1. SrCaCd4Al4N8 (P1), on the lattice of SrCaMg4Al4N8: HSE06 calculated E_gap 2.22 eV
2. CsUZrTe5 (Pmma), +0.75% shear strain between [001] and [010]: SevenNet-l3i5 (machine-learned potential) elastic strain energy 0.026 meV atom⁻¹, shearing stress 0.030 GPa
3. Ba2MgMoO6 (Fm-3m): HSE06 lowest photon energy hν with α ≥ 10 μm⁻¹ 4.086 eV, 589 nm reflectivity 14.99 %, optical constant n at 589 nm 2.264, absorption index k at 589 nm 0.000, optical constant n at 193 nm 1.438, absorption index k at 193 nm 0.480
4. TlLuTe2 (P63/mmc): BEEF-vdW calculated direct band gap 1.931 eV
5. tetragonal intermetallic Cu4In3 (I4/mmm): SOGGA11 (remark: doubtful) density of states within about 0.2 eV of the Fermi energy 0.349 states/eV per atom
6. Ti2CrIr2NiIn2 (P-4m2): PBEsol+DMFT calculated E_gap 0.00 eV
7. orthorhombic lead zirconate titanate 50/50 (Pmm2), under biaxial strain of +0.75% in the (001) plane: MACE-MPA-0 (machine-learned potential) elastic strain energy 0.334 meV atom⁻¹, mean in-plane stress σ∥ (positive = tensile) 0.444 GPa
8. hexagonal Hf3C2Sb (P63/mmc), under biaxial strain of +1.5% in the (0001) plane: HSE06 calculated E_gap 0.00 eV
9. MgNb2Pt9 (P4/mmm): SOGGA calculated E_gap 0.00 eV
10. tetragonal tungstia (P-421m), -2.4% strain along the [001] axis, no transverse cell relaxation: HSE06 (remark: doubtful) hole effective mass mh* harmonically averaged over directions 1.602 m0
11. Ba2Fe2O5 (P4/mmm), spins up-up-down-down: MS-PBEl (remark: doubtful) total energy with respect to the ferromagnetically initialised state -54.46 meV per Fe atom
12. RuCrAs2 (Pmc21): PBEsol mean atomic volume 14.8 Å³/atom